ZrCuSn in #157, neutral Sn-on-Zr antisite defect, 27-atom simulation cell
functional: HSE06
N(E) within ~0.4 eV of E_F: 0.340 states/eV per atom

TaPt7 in #12
functional: HSE06
N(E) within ~0.4 eV of E_F: 0.532 states/eV per atom

RhNi5Cu6 in #10, substitutional Fe on the Ni site (next to 8 Cu and 4 Ni), substituted fraction x = 1/10
functional: rMS-RPBEl
N(E) within ~0.4 eV of E_F: 1.089 states/eV per atom
spin polarisation near the Fermi level: -39.33 %
total magnetic moment per cell: 8.221 μB
highest spin magnetic moment among all atomic sites: 3.130 μB

SrAs3 in #12, substitutional Ge on the As site (6-fold site), doped with 2.08% germanium
functional: PBEsol
N(E) within ~0.4 eV of E_F: 0.150 states/eV per atom

Sr2Cu6As5 in I4/mmm, neutral Cu-on-As antisite (site 2 of 3), 26-atom cell
functional: r²SCAN
N(E) within ~0.4 eV of E_F: 0.275 states/eV per atom

In7As3Sb4 in #12, substitutional Si on the In site (next to 1 As and 5 Sb), substituted fraction x = 1/21
functional: r²SCAN
N(E) within ~0.4 eV of E_F: 0.468 states/eV per atom

PtIn2 in Fm-3m, Hg substituting for In, 1 in 16
functional: r2SCAN-L
N(E) within ~0.4 eV of E_F: 0.403 states/eV per atom

SrFe2In3 in #63
functional: r2SCAN+rVV10
remark: not the ground state
N(E) within ~0.4 eV of E_F: 0.620 states/eV per atom
spin polarisation near the Fermi level: -43.28 %
highest spin magnetic moment among all atomic sites: 2.844 μB

Nb5S4 in #87, substitutional Cl on the S site, substituted fraction x = 1/12
functional: rMS-RPBEl
N(E) within ~0.4 eV of E_F: 0.489 states/eV per atom

Cu4Zn2SnPbS8 in Pm
functional: SOGGA
N(E) within ~0.4 eV of E_F: 0.258 states/eV per atom

Pd7InSb2As2 in C2/m
functional: HSE06
N(E) within ~0.4 eV of E_F: 0.261 states/eV per atom

Ir3PtNi4Si8 in #6, neutral Ni self-interstitial, 32-atom simulation cell
functional: PBEsol
N(E) within ~0.4 eV of E_F: 0.254 states/eV per atom

Au in C2/m
functional: rMS-RPBEl
N(E) within ~0.4 eV of E_F: 0.290 states/eV per atom

Ca2LaYGa4Si2Ge2 in #12
functional: SG4
N(E) within ~0.4 eV of E_F: 0.359 states/eV per atom

Ag3CuAl2 in #156, substitutional Si on the Al site (site 2 of 2), substituted fraction x = 1/8
functional: HSE12s
N(E) within ~0.4 eV of E_F: 0.273 states/eV per atom

La2Ni3Ga2 in P21/m, In substituting for Ga, 1 in 8
functional: PBEsol
N(E) within ~0.4 eV of E_F: 0.681 states/eV per atom

BaSr2In in P4mm
functional: v2-sregTM
N(E) within ~0.4 eV of E_F: 1.034 states/eV per atom

Y8NSe3S3 in R-3m, neutral S vacancy, 30-atom cell
functional: r2SCAN+SOC
N(E) within ~0.4 eV of E_F: 0.403 states/eV per atom

Sr2Cu7AgAs4 in #9, dopants far apart
functional: HSE06
N(E) within ~0.4 eV of E_F: 0.148 states/eV per atom

CaRhSi in #129
functional: PBEsol
N(E) within ~0.4 eV of E_F: 0.507 states/eV per atom

Au13Ag3 in #38
functional: PBEsol
N(E) within ~0.4 eV of E_F: 0.289 states/eV per atom

VMnFeAl in #216, substitutional Sn on the Al site, substituted fraction x = 1/8
functional: optB88-vdW
N(E) within ~0.4 eV of E_F: 0.814 states/eV per atom
spin polarisation near the Fermi level: -50.99 %
total magnetic moment per cell: 6.718 μB
highest spin magnetic moment among all atomic sites: 0.733 μB

GaSiTe4 in I-4
functional: optB88-vdW
N(E) within ~0.4 eV of E_F: 0.631 states/eV per atom

Pt5CdP in #123, substitutional Ga on the Cd site, substituted fraction x = 1/4
functional: WC
N(E) within ~0.4 eV of E_F: 0.394 states/eV per atom

Zr6TiBi2 in P31m
functional: HSE06
remark: doubtful: the average over energy may be far from the value at the Fermi level itself, and can even change the other way
N(E) within ~0.4 eV of E_F: 0.582 states/eV per atom

LiRhGa2 in #225, neutral Li-on-Rh antisite defect, 64-atom simulation cell
functional: r²SCAN
N(E) within ~0.4 eV of E_F: 0.326 states/eV per atom

Mo5Ge3C in #193
functional: LAK
N(E) within ~0.4 eV of E_F: 0.661 states/eV per atom

MnCo2Ge in Fm-3m
functional: MVS
N(E) within ~0.4 eV of E_F: 0.502 states/eV per atom
spin polarisation near the Fermi level: 4.57 %
highest spin magnetic moment among all atomic sites: 3.306 μB
experiment: ordered moment 3.61 μB (for Mn, spin moment, neutron scattering)

rock-salt ScS in Fm-3m
functional: LAK
N(E) within ~0.4 eV of E_F: 0.542 states/eV per atom

Ni2B in #140, substitutional Al on the B site, doped with 25% aluminum
functional: HSE06
remark: doubtful: the k-mesh, or the interpolation on it, may be too coarse
N(E) within ~0.4 eV of E_F: 0.365 states/eV per atom

Ti2W2AlC3 in #186, substitutional Ta on the Ti site (6-fold site), doped with 25% tantalum
functional: optB86b-vdW
N(E) within ~0.4 eV of E_F: 0.349 states/eV per atom

Pd2In3 in #164, substitutional As on the In site (6-fold site), substituted fraction x = 1/18
functional: HSE06
N(E) within ~0.4 eV of E_F: 0.266 states/eV per atom